Calculated properties

crystal & symmetry & system & theory & remark & EB(Cd 3d) − EB(Cd 3d, perfect crystal) [eV] & initial-state component of the cadmium 3d XPS chemical shift, referenced to the defect-free host [eV] & screening contribution to the Cd 3d binding-energy shift with respect to the pristine crystal [eV] \\
\hline
zinc-blende cadmium telluride & F-43m & ruthenium substitutional on cadmium, charge +2, atom: Cd with 4 Te at 2.81 to 2.97 Å, 4.6 Å from the defect & r2SCAN ΔSCF & such values missed their lab check, which had only other elements & 0.48 & 0.54 & -0.06 \\